Computed values

NaLiB2O4 in Pc, monoclinic / GGA-PBEsol / average distance between Li and its 4 nearest neighbours: 2.066 angstrom / average distance between Na and its 4 nearest neighbours: 2.328 angstrom